Crystal  Space group  Functional  Remark  Harmonic mean of the directional hole effective masses [m₀]
RbKSb₂S₄  C2, #5  r2SCAN+SOC  -  1.150
Y₂ScAlS₆  R3, #146  TM  -  0.536
Ca2CdSeO6  R-3  PBEsol  doubtful  2.485
CdBeSe₂  I4̄2d, #122  LDA  -  0.349